Simulation summary

According to r2SCAN+rVV10, monoclinic Pb5La2S8 (C2/m) has a cell volume per atom of 27.6 Å³/atom.

According to r2SCAN+rVV10, thortveitite-type indium pyrosilicate has a bulk modulus K of 173 GPa.

At the r2SCAN+rVV10 level, the (210) cubic RaBiO3 surface (Pm-3m) shows a surface formation energy of 0.86 J/m².

According to DFT (r2SCAN), the (001) surface of KTlIn2Ta3WO12 (P-1) has a surface formation energy of 0.86 J/m².

At the hybrid DFT (HSE06) level, hexagonal Sr5V3O13 (P6_3/m) shows a calculated E_gap of 3.48 eV.

According to r2SCAN+rVV10, tetragonal lithium gallium disulfide (I-42d) has a total magnetic moment per atom of 0.00 μ_B/atom.

At the DFT (r2SCAN) level, the (011) monoclinic Ni3PtGe4 surface (Pm) shows a non-dissociative H2O adsorption energy with the r2SCAN functional of -0.26 eV.

According to DFT-PBEsol, RaRhCu (Imma) has an enthalpy of formation of 0.07 eV atom⁻¹.